Calculated properties

NaCaSb (F-43m)
functional: LDA
m_e*: 0.56 m₀

Mn-Co compound Mn₃Co₅ (No. 25)
functional: MEAM (force field)
V/N: 11 Å³ per atom